Calculated properties

crystal  case  theory  remark  result
bare W(110) surface  reaction AlMe3 → C3H8Al* + H* (by C-H scission; AlMe3 = trimethylaluminium) at a full inhibitor layer of bis(dimethylamino)dimethylsilane (bound by SiMe2(NMe2)2 → SiC4H12N* + C2H6N*; 1.3 per nm²), 1.48 nm² surface unit cell, gas-phase pressure of 10 Pa  transition-state theory on optB88-vdW//r²SCAN+rVV10  not checked against measurements; a higher saddle may lie on the way; from a constrained structure, not a true saddle; the top may be a constrained point on the way into the layer; with estimated vibrations  log10 of the first-order rate constant for reaction of the adsorbed species, in s⁻¹, at 250 °C 0.0
bare TiN(100) surface  reaction Mo(CO)6 → Mo(CO)5* + CO* at a full inhibitor layer of trimethoxy(phenyl)silane (bound by SiPh(OMe)3 → SiC8H11O2* + CH3O*; 1.1 per nm²), supercell area of 1.78 nm²  optB88-vdW//r²SCAN+rVV10  not checked against measurements; from a constrained structure, not a true saddle  apparent barrier (transition state vs. separated reactants) -1.23 eV; shift of the transition-state energy by the inhibitor, inhibited less uninhibited surface, each at its best site -0.41 eV